DFT results

## O vacancy occupied by two H in amorphous InGaZnO4, mean over sites, Fermi level at the conduction band minimum, against ½O2 and ½H2
HISS results
remark: a learned potential made the glass; not checked against measurements; some of its traps are shallow in r2SCAN, and may ionise in a larger cell
formation energy (charge 0): 4.02 eV